Computed values

crystal & space group & system & functional & density of states within about 0.2 eV of the Fermi energy [states/eV per atom] & spin polarisation near the Fermi level [%] & largest single-site spin moment (m_max) [Bohr magnetons] \\
\hline
Sb2RuCoO6 & P4mm & at 2 GPa & rev-vdW-DF2 & 0.536 & -36.48 & 1.959 \\